Computed values

(Ca, Ti)-codoped w-AlN with Ca on 16.7% and Ti on 16.7% of cation sites, (0001) film, equibiaxial strain +1%, one SQS realization (Al32Ca8Ti8N48), lowest unconstrained path found for polarization switching in 48 f.u. by HSE06 on r2SCAN+rVV10 geometries → computed Eg (at the transition state) 2.7 eV
titanium carbosilicide (space group P63/mmc, #194), vacancy-mediated migration of Y, substituting for Si, as a complex with a vacant Si site by r²SCAN (remark: this method missed its lab check; diffusion in real samples may be far faster) → activation energy of diffusion with equilibrium vacancies, referenced to bulk Si 3.14 eV